DFT results

[DFT-r2SCAN] melt-quenched amorphous Fe68P19B13 (remark: a learned potential made the glass): harmonic lattice specific heat C_V at 500 K = 0.520 J/(g K), harmonic lattice specific heat C_V at 600 K = 0.529 J/(g K)
[r²SCAN+rVV10] amorphous B55Al24Ge12Si9 oxide (remark: a learned potential made the glass; the cells have voids): harmonic lattice specific heat C_V at 100 K = 0.289 J/(g K), harmonic lattice specific heat C_V at 150 K = 0.432 J/(g K), harmonic lattice specific heat C_V at 200 K = 0.557 J/(g K), harmonic lattice specific heat C_V at 250 K = 0.664 J/(g K), harmonic lattice specific heat C_V at room temperature = 0.756 J/(g K), harmonic lattice specific heat C_V at 400 K = 0.899 J/(g K)
[r²SCAN+rVV10] glassy TiO2-PbO (molar ratio 85:15) (remark: a learned potential made the glass): harmonic lattice specific heat C_V at 500 K = 0.621 J/(g K), harmonic lattice specific heat C_V at 600 K = 0.643 J/(g K)
[r²SCAN+rVV10] glassy Ge36Se36Te28 (remark: a learned potential made the glass): harmonic lattice specific heat C_V at 500 K = 0.272 J/(g K), harmonic lattice specific heat C_V at 600 K = 0.273 J/(g K)
[DFT-r2SCAN] melt-quenched amorphous Co44Fe36P20 (remark: a learned potential made the glass): harmonic lattice specific heat C_V at 500 K = 0.460 J/(g K), harmonic lattice specific heat C_V at 600 K = 0.465 J/(g K)
[r²SCAN+rVV10] glassy C0.5H0.5 (mass density 1.605 g cm⁻³) (remark: a learned potential made the glass): harmonic lattice specific heat C_V at 100 K = 0.304 J/(g K), harmonic lattice specific heat C_V at 150 K = 0.512 J/(g K), harmonic lattice specific heat C_V at 200 K = 0.716 J/(g K), harmonic lattice specific heat C_V at 250 K = 0.921 J/(g K), harmonic lattice specific heat C_V at room temperature = 1.13 J/(g K), harmonic lattice specific heat C_V at 400 K = 1.53 J/(g K)
[r²SCAN+rVV10] glassy In2O3-Ga2O3-ZnO (molar ratio 31:27.8:41.3) (remark: a learned potential made the glass): harmonic lattice specific heat C_V at 100 K = 0.192 J/(g K), harmonic lattice specific heat C_V at 150 K = 0.278 J/(g K), harmonic lattice specific heat C_V at 200 K = 0.344 J/(g K), harmonic lattice specific heat C_V at 250 K = 0.392 J/(g K), harmonic lattice specific heat C_V at room temperature = 0.427 J/(g K), harmonic lattice specific heat C_V at 400 K = 0.470 J/(g K)
[r²SCAN+rVV10] glassy Te49Se39Sb12 (remark: a learned potential made the glass): harmonic lattice specific heat C_V at 500 K = 0.229 J/(g K), harmonic lattice specific heat C_V at 600 K = 0.229 J/(g K)